According to DFT-r2SCAN, a Zn atom (bonded to 4 O; 3.40 Å from the defect) at an O vacancy (charge 0; the missing O was bonded to 1 In and 3 Zn; nearest metals In at 1.7 Å, Zn at 2.0 Å, Zn at 2.3 Å, Zn at 2.5 Å and Zn at 3.4 Å) in amorphous oxide with a metal composition of In:Ga:Zn = 3:1:2 (remark: not checked against measurements; a learned potential made the glass; it may ionize in a larger cell; with the core hole its sign may differ) has a Zn 1s binding energy shift in the initial-state approximation, relative to the Zn mean in the pristine film of 0.12 eV and an initial-state contribution to the Zn 1s binding energy shift, referenced to the same atom with no defect present of 0.01 eV.
At the DFT-r2SCAN level, a Zn atom (bonded to 5 O; 2.45 Å from the defect) at interstitial H (charge -1; as a hydroxyl; nearest metals Zn at 2.5 Å, Zn at 2.6 Å, Zn at 2.7 Å, Ga at 2.8 Å and Ga at 2.8 Å) in amorphous oxide with a metal composition of In:Ga:Zn = 1:3:6 (remark: not checked against measurements; a learned potential made the glass; metals trap two of the electrons, and in HSE06 such forms are almost never as stable as charge +1; without the cell's charged background, about 0.2 eV higher per unit of positive charge; with the core hole its sign may differ) shows a Zn 1s binding energy shift in the initial-state approximation, relative to the Zn mean in the pristine film of -0.08 eV and an initial-state contribution to the Zn 1s binding energy shift, referenced to the same atom with no defect present of 0.02 eV.
According to DFT-r2SCAN, a Zn atom (bonded to 5 O; 3.87 Å from the defect) at an O vacancy (charge +2; the missing O was bonded to 1 Ga and 2 Zn; nearest metals Zn at 2.3 Å, Zn at 2.6 Å, Zn at 2.7 Å, Zn at 2.7 Å and Ga at 3.1 Å) in a-Ga-Zn-O (cation ratio Ga:Zn = 1:5) (remark: not checked against measurements; a learned potential made the glass; includes a lasting rearrangement of the glass; without the cell's charged background, about 0.2 eV higher per unit of positive charge; with the core hole its sign may differ) has a Zn 1s binding energy shift in the initial-state approximation, relative to the Zn mean in the pristine film of -0.06 eV and an initial-state contribution to the Zn 1s binding energy shift, referenced to the same atom with no defect present of 0.20 eV.
At the DFT-r2SCAN level, a Zn atom (bonded to 4 O; 3.54 Å from the defect) at an O vacancy holding one H (charge +1; as H on metal; the missing O was bonded to 3 In; nearest metals In at 2.1 Å, In at 2.1 Å, In at 2.6 Å, In at 3.3 Å and Zn at 3.5 Å) in amorphous oxide with a metal composition of In:Ga:Zn = 2:1:2 (remark: not checked against measurements; a learned potential made the glass; without the cell's charged background, about 0.2 eV higher per unit of positive charge; with the core hole its sign may differ) shows a Zn 1s binding energy shift in the initial-state approximation, relative to the Zn mean in the pristine film of 0.12 eV and an initial-state contribution to the Zn 1s binding energy shift, referenced to the same atom with no defect present of 0.03 eV.
According to DFT-r2SCAN, a Zn atom (bonded to 4 O; 3.64 Å from the defect) at an O vacancy (charge +2; the missing O was bonded to 1 In and 2 Zn; nearest metals Zn at 2.2 Å, Zn at 2.3 Å, In at 2.4 Å, Zn at 3.1 Å and In at 3.1 Å) in amorphous In-Ga-Zn oxide (In:Ga:Zn = 2:1:3) (remark: not checked against measurements; a learned potential made the glass; without the cell's charged background, about 0.2 eV higher per unit of positive charge; with the core hole its sign may differ) has a Zn 1s binding energy shift in the initial-state approximation, relative to the Zn mean in the pristine film of 0.12 eV and an initial-state contribution to the Zn 1s binding energy shift, referenced to the same atom with no defect present of 0.00 eV.
According to DFT-r2SCAN, a Zn atom (bonded to 4 O; 3.69 Å from the defect) at an O vacancy holding two H (charge +2; as one H on metal and a hydroxyl; the missing O was bonded to 1 Ga and 2 Zn; nearest metals Ga at 1.8 Å, Zn at 1.9 Å, Zn at 2.9 Å, Ga at 3.3 Å and Zn at 3.4 Å) in amorphous oxide with a metal composition of In:Ga:Zn = 1:1:4 (remark: not checked against measurements; a learned potential made the glass; without the cell's charged background, about 0.2 eV higher per unit of positive charge; with the core hole its sign may differ) has a Zn 1s binding energy shift in the initial-state approximation, relative to the Zn mean in the pristine film of 0.26 eV and an initial-state contribution to the Zn 1s binding energy shift, referenced to the same atom with no defect present of 0.05 eV.
According to DFT-r2SCAN, a Zn atom (bonded to 4 O; 2.47 Å from the defect) at interstitial H (charge -1; as a hydroxyl; nearest metals Ga at 2.3 Å, Zn at 2.5 Å, Ga at 2.7 Å, Ga at 2.8 Å and Zn at 3.0 Å) in low-density non-crystalline InGaZnO₄ (mass density 4.75 g/cm³) (remark: not checked against measurements; a learned potential made the glass; it may ionize in a larger cell; metals trap two of the electrons, and in HSE06 such forms are almost never as stable as charge +1; includes a lasting rearrangement of the glass; without the cell's charged background, about 0.2 eV higher per unit of positive charge; with the core hole its sign may differ) has a Zn 1s binding energy shift in the initial-state approximation, relative to the Zn mean in the pristine film of -0.97 eV and an initial-state contribution to the Zn 1s binding energy shift, referenced to the same atom with no defect present of -0.34 eV.
According to DFT-r2SCAN, a Zn atom (bonded to 5 O; 2.85 Å from the defect) at interstitial H (charge +1; as a hydroxyl; nearest metals Ga at 2.4 Å, Ga at 2.5 Å, Zn at 2.8 Å, Zn at 2.9 Å and Zn at 3.3 Å) in a-Ga-Zn-O (cation ratio Ga:Zn = 2:1) (remark: not checked against measurements; a learned potential made the glass; includes a lasting rearrangement of the glass; without the cell's charged background, about 0.2 eV higher per unit of positive charge; with the core hole its sign may differ) has a Zn 1s binding energy shift in the initial-state approximation, relative to the Zn mean in the pristine film of -0.50 eV and an initial-state contribution to the Zn 1s binding energy shift, referenced to the same atom with no defect present of -0.07 eV.
According to DFT-r2SCAN, a Zn atom (bonded to 4 O; 2.59 Å from the defect) (the higher in shift of 2 such) at interstitial H (charge -1; as a hydroxyl; nearest metals Zn at 2.6 Å, Zn at 2.6 Å, Ga at 2.6 Å, Ga at 2.6 Å and In at 2.9 Å) in amorphous In-Ga-Zn oxide (In:Ga:Zn = 1:1:2) (remark: not checked against measurements; a learned potential made the glass; metals trap two of the electrons, and in HSE06 such forms are almost never as stable as charge +1; includes a lasting rearrangement of the glass; without the cell's charged background, about 0.2 eV higher per unit of positive charge; with the core hole its sign may differ) has a Zn 1s binding energy shift in the initial-state approximation, relative to the Zn mean in the pristine film of 0.00 eV and an initial-state contribution to the Zn 1s binding energy shift, referenced to the same atom with no defect present of -0.02 eV.
At the DFT-r2SCAN level, a Zn atom (neighbours O at 1.94, 1.99 and 2.01 Å; H at 1.69 Å; nearest metal Zn at 2.59 Å; 1.69 Å from the defect) at interstitial H (charge -1; as H on metal; nearest metals Zn at 1.7 Å, Zn at 1.7 Å, Zn at 2.6 Å, Ga at 2.6 Å and Zn at 3.4 Å) in a-Ga-Zn-O (cation ratio Ga:Zn = 1:2) (remark: not checked against measurements; a learned potential made the glass; usually not the lowest form at this charge; without the cell's charged background, about 0.2 eV higher per unit of positive charge; with the core hole its sign may differ) shows a Zn 1s binding energy shift in the initial-state approximation, relative to the Zn mean in the pristine film of -0.04 eV and an initial-state contribution to the Zn 1s binding energy shift, referenced to the same atom with no defect present of -0.08 eV.
According to DFT-r2SCAN, a Zn atom (bonded to 4 O; 3.81 Å from the defect) at interstitial H (charge -1; as H on metal; nearest metals Zn at 1.7 Å, Zn at 1.8 Å, In at 2.6 Å, In at 2.9 Å and Ga at 3.0 Å) in amorphous oxide with a metal composition of In:Ga:Zn = 5:1:6 (remark: not checked against measurements; a learned potential made the glass; usually not the lowest form at this charge; without the cell's charged background, about 0.2 eV higher per unit of positive charge; with the core hole its sign may differ) has a Zn 1s binding energy shift in the initial-state approximation, relative to the Zn mean in the pristine film of 0.18 eV and an initial-state contribution to the Zn 1s binding energy shift, referenced to the same atom with no defect present of -0.18 eV.
According to DFT-r2SCAN, a Zn atom (bonded to 4 O; 2.40 Å from the defect) at interstitial H (charge -1; as a hydroxyl; nearest metals Zn at 2.4 Å, Zn at 2.4 Å, Zn at 2.6 Å, Zn at 2.8 Å and Zn at 2.9 Å) in amorphous In-Zn oxide (In:Zn = 1:5) (remark: not checked against measurements; a learned potential made the glass; it may ionize in a larger cell; metals trap two of the electrons, and in HSE06 such forms are almost never as stable as charge +1; includes a lasting rearrangement of the glass; without the cell's charged background, about 0.2 eV higher per unit of positive charge; with the core hole its sign may differ) has a Zn 1s binding energy shift in the initial-state approximation, relative to the Zn mean in the pristine film of 0.00 eV and an initial-state contribution to the Zn 1s binding energy shift, referenced to the same atom with no defect present of 0.13 eV.
According to DFT-r2SCAN, a Zn atom (bonded to 4 O; 2.60 Å from the defect) at interstitial H (charge +1; as a hydroxyl; nearest metals In at 2.6 Å, Zn at 2.6 Å, In at 2.7 Å, In at 2.8 Å and Ga at 3.2 Å) in amorphous oxide with a metal composition of In:Ga:Zn = 4:1:1 (remark: not checked against measurements; a learned potential made the glass; without the cell's charged background, about 0.2 eV higher per unit of positive charge; with the core hole its sign may differ) has a Zn 1s binding energy shift in the initial-state approximation, relative to the Zn mean in the pristine film of 0.10 eV and an initial-state contribution to the Zn 1s binding energy shift, referenced to the same atom with no defect present of 0.16 eV.
According to DFT-r2SCAN, a Zn atom (bonded to 5 O; 3.95 Å from the defect) at an O vacancy (charge +2; the missing O was bonded to 4 In; nearest metals In at 2.4 Å, In at 2.6 Å, In at 2.6 Å, In at 2.7 Å and Ga at 3.8 Å) in amorphous oxide with a metal composition of In:Ga:Zn = 3:2:1 (remark: not checked against measurements; a learned potential made the glass; without the cell's charged background, about 0.2 eV higher per unit of positive charge; with the core hole its sign may differ) has a Zn 1s binding energy shift in the initial-state approximation, relative to the Zn mean in the pristine film of -0.32 eV and an initial-state contribution to the Zn 1s binding energy shift, referenced to the same atom with no defect present of 0.04 eV.
At the DFT-r2SCAN level, a Zn atom (bonded to 4 O; 2.64 Å from the defect) (the higher in shift of 2 such) at interstitial H (charge +1; as a hydroxyl; nearest metals Zn at 2.5 Å, Zn at 2.5 Å, Zn at 2.6 Å, Zn at 2.6 Å and Zn at 2.6 Å) in a-In-Zn-O (cation ratio In:Zn = 1:3) (remark: not checked against measurements; a learned potential made the glass; includes a lasting rearrangement of the glass; without the cell's charged background, about 0.2 eV higher per unit of positive charge; with the core hole its sign may differ) shows a Zn 1s binding energy shift in the initial-state approximation, relative to the Zn mean in the pristine film of 0.06 eV and an initial-state contribution to the Zn 1s binding energy shift, referenced to the same atom with no defect present of 0.18 eV.
According to DFT-r2SCAN, a Zn atom (neighbours O at 1.90, 1.93, 1.94 and 2.05 Å; nearest metal Zn at 2.81 Å; 3.14 Å from the defect) at interstitial H (charge +1; as a hydroxyl; nearest metals Zn at 2.3 Å, Zn at 2.5 Å, In at 2.7 Å, Zn at 2.7 Å and In at 2.9 Å) in a-In-Zn-O (cation ratio In:Zn = 1:1) (remark: not checked against measurements; a learned potential made the glass; includes a lasting rearrangement of the glass; without the cell's charged background, about 0.2 eV higher per unit of positive charge; with the core hole its sign may differ) has a Zn 1s binding energy shift in the initial-state approximation, relative to the Zn mean in the pristine film of 0.20 eV and an initial-state contribution to the Zn 1s binding energy shift, referenced to the same atom with no defect present of -0.23 eV.